baddeleyite (ZrO2), aluminum–tantalum complex (Al_Zr–Ta_Zr), charge +1, spin 1/2, about C1 symmetry, nucleus: Al with 6 O at 1.85 to 2.07 Å, part of the defect, 2.07 Å from the atom with the most spin; HSE06 (remark: a lower, rearranged state exists; the isotropic part lacks core polarization); isotropic component of the aluminum-27 hyperfine interaction -16.7 MHz; ²⁷Al dipolar hyperfine coupling b (A∥ = a_iso + 2b) 0.89 MHz
clean W(110), surface W atom (bonded to 10 W, and to N of the adsorbate; 0.1 Å above the adsorbate-free surface's top heavy atom) beside intact adsorbed SiMe3(NEt2), areal coverage of 0.88 per square nanometer; r2SCAN on r2SCAN+rVV10 geometries; ground-state QTAIM charge of W 0.15 e; final-state Bader charge of W, including the core-hole charge -0.42 e
Al3Sc [Pm-3m], Re migration by the vacancy mechanism, on Al's site, paired with a vacancy of Al, rich limits set by the pure elements or spontaneous vacancies, ignoring other compounds; RPBE on r2SCAN geometries (remark: the same calculation in r2SCAN missed its lab check; diffusion in real samples may be far faster); Q with thermal equilibrium vacancies (Al-rich limit) 3.54 eV; Q with thermal equilibrium vacancies (Sc-rich limit) 2.96 eV
the reaction Pt(CH3)(Cp)* → Pt(CH3)* + (Cp)* on Pt(111); rev-vdW-DF2 (remark: this method missed its lab check; an adsorbate's ring lies on the surface, and has nearly left its metal; the saddle has no imaginary mode on a rigid slab); energy barrier for the surface reaction from the adsorbed initial state 0.41 eV
C substituting for Si, plus added H, near the SiO2/4H-SiC(11-20) interface, site 6.8 Å into 4H-SiC from slab interface 1; r2SCAN (remark: one site in one model; not checked against measurements); binding energy of H relative to a free H atom (positive if bound), charge state 0 before and after binding 1.78 eV; binding energy of H relative to the gas-phase atom (Fermi energy at the valence-band maximum of 4H-SiC, positive if favourable) 2.86 eV; energy released on binding a free H atom with the Fermi level in the middle of the 4H-SiC band gap 1.78 eV; energy cost of removing the bound H as a free atom with EF at the conduction band edge of 4H-SiC 2.12 eV
initially bare Si(100), with buckled dimers (p(2×2)), after adsorbing 6.8 HCl per nm², 1.18 nm² cell; HSE06//r2SCAN+rVV10 (remark: a rebuilt layer, which a real surface needn't reach; r2SCAN+rVV10 missed its lab check on level shifts); valence-band maximum (VBM) of the upper half-slab on the absolute vacuum scale -6.33 eV; E_LUMO − E_vac for the upper half of the slab -4.26 eV
hexagonal GaN, strontium at the gallium position (Sr_Ga), charge 0, spin 1/2, about Cs symmetry, nucleus: Sr with 5 N at 2.31 to 3.05 Å, part of the defect, 2.32 Å from the atom with the most spin; HSE06; electric quadrupole coupling constant of strontium-87 54.9 MHz; ηQ 0.13; Voronoi atomic spin population ρ 0.047 electrons; integrated s spin density inside the atomic PAW sphere 0.001 electrons; l = 1 component of the spin population in the atom's PAW sphere 0.024 electrons; d-orbital spin population in the atom's PAW sphere 0.041 electrons
detachment of CH2CHCH from surface-bound Rh(CH2CHCH), with both CH2CHCH and Rh staying adsorbed, on Rh(100); rev-vdW-DF2; dTS(Rh-C), breaking bond 2.49 angstrom; imaginary frequency of the transition state (magnitude, rigid slab) 210 cm⁻¹; net adsorbate charge at the transition state from Bader analysis -0.27 e; ZPE(TS) − ZPE(reactant state) -0.03 eV
(101)-oriented alpha-cristobalite SiO2 with 4.9 Q3 Si-OH surface sites per nm², band of the symmetric C-H stretch of CH3 bonded to Al (4 modes per cell) at the reacting site after the step O-SiMe3* + Al2Me6 → O-Al2Me5* + SiMe4 (earlier: SiMe3(NMe2) binds at O-H and loses NMe2 as HNMe2), lateral cell size 1.6 nm²; rev-vdW-DF2 (remark: not checked against measurements; the product may have lower forms); IR band intensity per simulation cell (electric field along the surface normal) 3.9 km/mol
hydroxylated m-HfO2(001) with 7.6 bridging OH/nm², band of the antisymmetric Mo-O stretch of O bonded to two Hf and Mo (mixed with the skeletal bend at Hf bonded to seven O; skeletal bend at Mo bonded to five O; the higher in wavenumber of 2 such; one mode per cell) at the reacting site after the step O-H* + O-MoO2Cl* → (O)2MoO2* + HCl (earlier: MoO2Cl2 binds at O-H and loses Cl as HCl), lateral cell size 1.1 nm²; PBEsol (remark: the product may have lower forms); mean internuclear distance r of the bonds taking part in the stretch 1.935 angstrom
Si vacancy with added H near the interface of pseudomorphic Si0.75Ge0.25 on Si(001), d_int = 3.4 Å (in Si, from interface #1); HSE06 (remark: one site in one model); net spin magnetic moment in charge state 0 1 μ_B; d_min of the H atom (bond to Si, q = 0) 1.487 angstrom; partial charge of the hydrogen atom from intrinsic atomic orbitals, charge state 0 -0.09 e; max. Hirshfeld spin per atom (Si, q = 0) 0.47 μ_B
amorphous oxide with a metal composition of In:Ga:Zn = 2:3:1, In atom (bonded to 6 O; 3.47 Å from the defect) at interstitial H (charge -1; as H on metal; nearest metals Ga at 1.6 Å, In at 2.0 Å, Zn at 3.0 Å, Ga at 3.1 Å and In at 3.5 Å); LAK on r2SCAN geometries (remark: such values missed their lab check, which had only other elements; a learned potential made the glass; usually not the lowest form at this charge; includes a lasting rearrangement of the glass); C_Q (e²qQ/h) of ¹¹⁵In 172 MHz
pre-reaction complex of the gas-phase protolysis RhF6 + CH3OH → Rh(CH3O)F5 + HF, 2S + 1 = 4; PBE0-D3(BJ)//ωB97X-D3(BJ) (remark: not checked against measurements); H − H(separated reactants) at 298 K -123.7 kJ/mol
a-Ga-Zn-O (cation ratio Ga:Zn = 1:2), O atom (bonded to 2 Ga and 2 Zn; 4.00 Å from the defect) at an O vacancy holding one H (charge +1; as H on metal; the missing O was bonded to 1 Ga and 2 Zn; nearest metals Ga at 1.7 Å, Zn at 2.0 Å, Zn at 2.1 Å, Ga at 3.0 Å and Zn at 3.4 Å); r2SCAN (remark: not checked against measurements; a learned potential made the glass; without the cell's charged background, about 0.2 eV higher per unit of positive charge; with the core hole its sign may differ); ΔEB(O 1s, initial state) with respect to the pristine-film O average 0.57 eV; initial-state ΔBE(O 1s) vs. the same atom without the defect 0.18 eV
β-Si3N4 [P63/m], C on Si's site next to Hf on Si's site, charge -1, spin 1/2, about Cs symmetry, nucleus: Hf with 5 N at 2.01 to 2.30 Å, part of the defect, 2.97 Å from the atom with the most spin; r2SCAN on HSE06 geometries (remark: the isotropic part lacks core polarization); Hf-177 isotropic HFCC 49.7 MHz; ¹⁷⁷Hf dipolar HFC A_dip (A∥ = A_iso + 2A_dip) -0.71 MHz
single Pd adatom on the Ru(10-10) surface; transition-state theory on r2SCAN+rVV10 with PBEsol's prefactor (remark: this method missed its lab check on barriers; the slab's magnetism may be an artefact); surface-diffusion hop rate per path, lowest-barrier direction, 25 °C 1e+07 s⁻¹; surface-diffusion hop rate per path, lowest-barrier direction, 100 °C 1.4e+08 s⁻¹; surface-diffusion hop rate per path, lowest-barrier direction, 250 °C 3e+09 s⁻¹; surface-diffusion hop rate per path, lowest-barrier direction, 400 °C 1.6e+10 s⁻¹
amorphous oxide with a metal composition of In:Ga:Zn = 1:2:1, O atom (bonded to 1 Ga and 2 Zn; 2.77 Å from the defect) at an O vacancy (charge 0; the missing O was bonded to 1 In, 1 Ga and 1 Zn; nearest metals Ga at 1.7 Å, Zn at 1.7 Å, In at 2.9 Å, Ga at 3.1 Å and Ga at 3.2 Å); r2SCAN (remark: not checked against measurements; a learned potential made the glass; includes a lasting rearrangement of the glass; with the core hole its sign may differ); ΔEB(O 1s, initial state) with respect to the pristine-film O average -0.62 eV; initial-state ΔBE(O 1s) vs. the same atom without the defect -0.26 eV
amorphous oxide with a metal composition of In:Ga:Zn = 3:2:1, Ga atom (bonded to 5 O at 1.81 to 2.09 Å), no defects, quench #4; r2SCAN with semicore states (remark: such values missed their lab check; a learned potential made the glass); nuclear quadrupole coupling constant C_Q of ⁷¹Ga -28.0 MHz
a-HfO2 on a-Al2O3, O atom (bonded to 3 Al at 1.76 to 1.79 Å; 4.6 Å from the defect's centre; 3.4 Å into the amorphous Al2O3 from the interface) at an O vacancy (charge 0; 5.1 Å into the amorphous Al2O3 from the interface) in a stack; r2SCAN ΔSCF on HSE06 geometries (remark: atoms' shifts narrowly missed their lab check; one small model of the interface); O 1s CLS vs. mean BE inside defect-free a-Al2O3 -0.19 eV
aqueous Si(OH)3-OSi(OH)F2 + HF2⁻ reaction (Si–O cleavage, SiO2 cluster model), associative pathway, 3 additional explicit waters, etchant concentration 1 mol/L; ωB97M-V/SMD//B3LYP-D4 (remark: this method missed its lab check); gas-phase electronic contribution to ΔG‡ at 25 °C 30.6 kJ/mol; contribution of implicit solvation to the free energy of activation at 25 °C -1.9 kJ/mol; zero-point correction to the Gibbs free energy barrier at 25 °C 3.6 kJ/mol; thermal correction to ΔH‡ at 25 °C (ZPE not included) -2.2 kJ/mol; entropic barrier −TΔS‡ at 25 °C 4.1 kJ/mol
TS3 (aq.) of HF2⁻/NH4⁺ etching of the W-O bond in cluster WO2(OH)-OWO2OH modelling WO3, 3 further explicit waters, etchant at 1 mol/L, its parts already together, a path on which the metal first binds the new group; at this point: W-O breaks; ωB97M-V/SMD//B3LYP-D4 (remark: the vibrations don't confirm a saddle); q_IAO(leaving O) -0.72 e
Y-for-Ti substitution in amorphous Ti35Al15N50, averaged over sites; r2SCAN (remark: not checked against measurements; a learned potential made the glass; other atoms move most in some hops; some hops end in hardly any well; only 2 sites gave a value; sites were chosen for an easy hop of the host's atom); vacancy-mediated migration barrier into an adjacent Ti vacancy 0.44 eV
N_O near the SiO2/Al0.25Ga0.75N polar-face interfaces, SiO2/Al0.25Ga0.75N interface #2 (N-polar, (000-1)), 5.5 Å on the amorphous SiO2 side, bonded to 2 Si; HSE06 (remark: one site in one model; this method missed its lab check; includes rebonding); configuration coordinate displacement ΔQ for the +1/0 transition 13.7 amu^½ Å
amorphous In-Ga oxide (In:Ga = 1:1), In atom (neighbours O at 2.07, 2.10, 2.14, 2.25 and 2.31 Å; nearest metal Ga at 3.28 Å; 3.21 Å from the defect) at an O vacancy (charge +2; the missing O was bonded to 3 In; nearest metals In at 2.7 Å, In at 2.7 Å, Ga at 2.8 Å, In at 2.9 Å and In at 3.2 Å); LAK on r2SCAN geometries (remark: such values missed their lab check, which had only other elements; a learned potential made the glass); C_Q (e²qQ/h) of ¹¹⁵In 160 MHz; asymmetry parameter η of the electric field gradient tensor 0.19
a-In-Zn-O (cation ratio In:Zn = 1:3), O atom (bonded to 1 In and 3 Zn; 2.82 Å from the defect) at an O vacancy (charge 0; the missing O was bonded to 2 In and 2 Zn; nearest metals In at 1.5 Å, In at 2.0 Å, Zn at 2.5 Å, Zn at 2.9 Å and Zn at 3.0 Å); LAK on r2SCAN geometries (remark: such values missed their lab check; a learned potential made the glass; includes a lasting rearrangement of the glass; the sign means little, as η is near 1); nuclear quadrupole coupling constant C_Q of ¹⁷O 2.75 MHz
GaAlAs2 (P-4m2) with Se on 3.12% of the As sites (6.8×10²⁰ cm⁻³), ordered alloy, periodic array of neutral dopants, at the undoped r2SCAN lattice, no spin-orbit coupling; HSE06 on r2SCAN geometries (remark: not checked against measurements; the sampled k-points may miss some valleys); height of the Fermi level above the conduction band bottom 0.421 eV
dimerized Si0.5Ge0.5(100) (2×1) precovered with one H per dimer atom and loaded with an additional 1.6 HF per nm², recoil ejection of H from the surface, single trajectory, topmost H bonded to 1 surface Ge atom and given 3.326 eV of kinetic energy along the outward normal, 1.22 nm² supercell, T = 0 K; r2SCAN molecular dynamics; peak pull-back force F_max(H) 2.66 eV/Å; H rise at F_max 0.53 angstrom; zenith angle of the direction of travel as the ejected H clears the surface 27 deg; lateral kinetic energy of the H atom as it clears the surface 0.04 eV; slab kinetic energy as the H atom clears the surface 0.02 eV; max atomic displacement (slab atoms, at the time of H escape) 0.03 angstrom
Ag-for-W substitution in amorphous W2N, averaged over sites; RPBE on r2SCAN geometries (remark: not checked against measurements; a learned potential made the glass; only 2 sites gave a value; sites were chosen for an easy hop of the host's atom); E_bind to an adjacent W vacancy (> 0 for attraction) 0.29 eV
4H-SiC [P6_3mc, No. 186], fluorine–scandium complex (F_C–Sc_Si), 4H polytype, charge -1, spin 1/2, on the hexagonal site of Si and the quasi-cubic site of C, about Cs symmetry, nucleus: Si with 4 C at 1.88 to 1.90 Å, 5.18 Å from the atom with the most spin, mean of 2 alike; PBEsol on HSE06 geometries (remark: the isotropic part lacks core polarization); ²⁹Si isotropic hf coupling (Axx + Ayy + Azz)/3 -28.7 MHz; anisotropic ²⁹Si hyperfine constant b (A∥ = a + 2b) -1.79 MHz
attack of aqueous HF, accompanied by HCl, that breaks the Si–Si bond of the Si cluster model Si(SiH3)(OH)2-SiH3, associative route in 1 M pre-associated etchant with 3 extra explicit solvent waters; LC-ωPBE-D3(BJ)/SMD//B3LYP-D4 (remark: this method missed its lab check); ΔG of the reactant complex vs. separated reactants (25 °C) 13.7 kJ/mol
AlN (P63mc) with C on 1.39% of the Al sites (6.7×10²⁰ cm⁻³), periodic array of neutral dopants, at the undoped r2SCAN lattice, site symmetry m, no spin-orbit coupling; LAK on r2SCAN geometries (remark: not checked against measurements; another form is close in energy, and other methods may prefer it; other states lie between the host-like edges); calculated doping-induced change in the separation of the host-like conduction and valence band edges -0.143 eV
ZrC [Fm-3m], Mn migration by the vacancy mechanism, on Zr's site, paired with a vacancy of Zr; optB86b-vdW on r2SCAN geometries (remark: the same calculation in r2SCAN missed its lab check; a lower path may be missing); activation energy for diffusion with a frozen-in vacancy concentration 3.37 eV